Calculated properties

With GGA-PBEsol, we obtain for SnGeIn₄Se₈ [#160] an energy of formation of -0.4 eV/atom.

Calculations on MgZn4SSe4 [R3m] with MACE-MPA-0 (machine-learned potential) yield an energy of formation of -0.8 eV/atom.

With WC, we obtain for LuZrNO₂ [#74] (remark: doubtful: it includes the strain energy of another functional's geometry) an energy of formation of -2.7 eV/atom.

Calculations on Ba₃Sc₂HfO₉ [#164] with GGA-PBEsol yield an energy of formation of -3.1 eV/atom.

Calculations on W₂Ta₃Ni [#123] with r²SCAN yield an energy of formation of 0.1 eV/atom.

Calculations on RbInMo₂O₈ [#164] with DFT-LDA (remark: doubtful: it includes the strain energy of another functional's geometry) yield an energy of formation of -2.2 eV/atom.

Calculations on In₂Ga₂Al₃As₇ [#160] with GGA-PBEsol yield an energy of formation of -0.3 eV/atom.

Calculations on AgNi6Au [P4/mmm] with r²SCAN (remark: doubtful: it includes the strain energy of another functional's geometry) yield an energy of formation of 0.2 eV/atom.

Calculations on In₄Pd₆SnPb [#12] with PET-OMat-S (machine-learned potential) yield an energy of formation of -0.4 eV/atom.

With r²SCAN, we obtain for BaMoF₆ [#148] an energy of formation of -3.2 eV/atom.

Calculations on Cd6OTe5 [P3m1] with MACE-MPA-0 (machine-learned potential) yield an energy of formation of -0.5 eV/atom.

With HSE, we obtain for Ti₆Ga₂O [#225] an energy of formation of -0.9 eV/atom.

Calculations on Mg₂Pt₄AlGa₃ [#15] with r²SCAN yield an energy of formation of -0.8 eV/atom.

Calculations on Ba₂Mg₄CoPt [#6] with MACE-MPA-0 (machine-learned potential) yield an energy of formation of -0.2 eV/atom.

With rev-vdW-DF2, we obtain for PbHgS₂ [#11] an energy of formation of -0.3 eV/atom.

Calculations on BaScPd2Sb2 [P-3m1] with MS-PBEl yield an energy of formation of -1.1 eV/atom.

Calculations on Li₂SnF₆ [#146] with PBEsol+D3 yield an energy of formation of -2.7 eV/atom.

With GAM, we obtain for ZnPbHg₆Se₈ [#6] (remark: doubtful: it includes the strain energy of another functional's geometry) an energy of formation of -0.1 eV/atom.

Calculations on La₂InSi₂ [#12] with GGA-PBEsol yield an energy of formation of -0.6 eV/atom.

Calculations on KAuS2 [Cmcm] with GGA-PBEsol yield an energy of formation of -0.6 eV/atom.

With PET-OMAD-S (machine-learned potential), we obtain for HfTiNbSn [#99] an energy of formation of -0.3 eV/atom.

With r2SCAN+D3(BJ)-ATM, we obtain for YPdAl₅ [#123] an energy of formation of -0.5 eV/atom.

With HSE, we obtain for Pb2HgSSe2 [Cmc21] an energy of formation of -0.4 eV/atom.

Calculations on TaTi₂Mo₃ [#139] with PET-MAD-S 1.6 (machine-learned potential) yield an energy of formation of -0.1 eV/atom.

Calculations on Pb₄Zn₂S₃Se₃ [#12] with SOGGA (remark: doubtful: it includes the strain energy of another functional's geometry) yield an energy of formation of -0.4 eV/atom.

With r2SCAN+rVV10, we obtain for PdNi3Au3In3 [P3m1] (remark: doubtful: it includes the strain energy of another functional's geometry) an energy of formation of -0.1 eV/atom.

With r²SCAN, we obtain for ordered SnAs₀.₂₅P₀.₇₅ [#221] an energy of formation of 0.0 eV/atom.

With TM, we obtain for Co₂Cu₄Al [#12] (remark: doubtful: it includes the strain energy of another functional's geometry) an energy of formation of 0.0 eV/atom.

Calculations on Cs₂BaClI₃ [#71] with PET-OMat-S (machine-learned potential) yield an energy of formation of -1.9 eV/atom.

With MACE-MPA-0 (machine-learned potential), we obtain for Sc₃Ta₂N₅O₂ [#139] an energy of formation of -1.7 eV/atom.

With GGA-PBEsol, we obtain for LiYbSn [#187] an energy of formation of -0.6 eV/atom.

Calculations on K₂PbMnV₂O₈ [#164] with HSE yield an energy of formation of -2.2 eV/atom.